Computed values

orthorhombic Si₂N₂O (110) on a cubic Mo (100) substrate by r²SCAN+rVV10 (remark: an idealized interface; this method failed its lab check) -> clamped-ion inverse interface capacitance -1.9 m²/F, added EOT (electronic response only) -0.7 Å
tetragonal ZrO₂ (100) (distorted by relaxation) on a cubic Ag (110) substrate by r²SCAN+rVV10 (remark: an idealized interface; this method failed its lab check) -> clamped-ion inverse interface capacitance 2.6 m²/F, added EOT (electronic response only) 0.9 Å